Calculated properties

Within r²SCAN+rVV10, an N atom (bonded to 3 Pt of the surface) of adsorbed atomic N on Pt(111) (clean surface) (coverage 0.94 per nm²) is found to have a d(N–Pt_surf) of 1.93 Å and a perpendicular height above the outermost heavy atom of the adsorbate-free substrate of 1.0 Å.